Simulation summary

compound	space group	functional	remark	E$_{f}$ [eV atom⁻¹]
Tl6TaNbO8	Amm2	RPBE	-	-1.62
rhombohedral In$_{2}$Sb$_{2}$Se$_{3}$Te$_{3}$	R3m, #160	r2SCAN	doubtful: it includes the strain energy of another functional's geometry	-0.36
tetragonal LuFeBC	P4mm, #99	MACE-MPA-0 (machine-learned potential)	-	-0.25
hexagonal ordered NaMg$_{0.5}$Hg$_{0.5}$	P6$_{3}$/mmc, #194	PET-MAD-S 1.6 (machine-learned potential)	-	-0.11
hexagonal AuAgSn$_{2}$In$_{2}$	P$\bar{6}$m2, #187	PET-OMat-S (machine-learned potential)	-	0.00
orthorhombic Cu$_{3}$Au$_{3}$InSn	Pmm2, #25	LDA	-	0.18
tetragonal NaLi$_{2}$CuHfSe$_{4}$	P$\bar{4}$2m, #111	rVV10	doubtful: it includes the strain energy of another functional's geometry	-1.02
Ti3Co3Ge2Si	P-6	PBEsol	-	-0.73
orthorhombic YAlN$_{2}$	Pmmn, #59	MACE-MPA-0 (machine-learned potential)	-	-1.27
Hf3ZrO8	I-42m	revPBE	-	-3.43
CrMo3N2	C2/m	PET-OMat-S (machine-learned potential)	-	-0.27
In2GaAlSe6	Cm	PBEsol	-	-0.56
tetragonal Li$_{2}$SrTa$_{2}$S$_{7}$	I4/mmm, #139	AM05	doubtful: it includes the strain energy of another functional's geometry	-1.13
trigonal InGa$_{4}$YN$_{6}$	P3m1, #156	PBEsol	-	-0.56
orthorhombic NbWO$_{4}$	Pmn2$_{1}$, #31	PBE	doubtful: it includes the strain energy of another functional's geometry	-2.17
trigonal Hf$_{3}$W$_{3}$Zr$_{2}$C$_{4}$	P3m1, #156	PBEsol	-	-0.27